Simulation summary

crystal	functional	shortest bond from adsorbate C to surface Ru [Å]	shortest bond from adsorbate N to surface Ru [Å]	C-H bond length within the adsorbate [Å]	longest C-N bond length within the adsorbate [Å]	C-C bond length within the adsorbate [Å]
CH3NC(CH3)NCH2 adsorbed on Ru(10-11)	rev-vdW-DF2	2.20	2.07	1.15	1.46	1.50